With r²SCAN+rVV10, we obtain for the etch step (*O)2SiF2 + H2S(g) → (*O)SiF2(SH) + *OH (H2S breaking the Si-O back bond; once the site has reacted with 1 HF) on α-cristobalite SiO2(101) with 4.9 single silanols per nm² (1.63 nm² cell) a Si-S distance at the transition state (a bond that the reaction forms) of 2.28 Å, a O-H distance at the transition state (a bond that the reaction forms) of 1.32 Å, a scissile S–H bond length in the transition structure of 1.56 Å, a scissile Si–O bond length in the transition structure of 1.83 Å and a lower bound on the imaginary frequency of the transition state of 973 cm^-1.